Simulation summary

- (10-17) Hf2W3Ru surface in R-3m: r²SCAN surface energy 3.1 J/m2
- (10-11) Hf3WC4 surface in P6_3/mmc: r²SCAN surface energy 2.9 J/m2